Simulation summary

SnGeSe₃S (space group Pm) by DFT-LDA -> energy of mixing ΔE_mix (reference states: SnGeSe₄ and SnGeS₄, both in space group P2/m) 12.20 meV/atom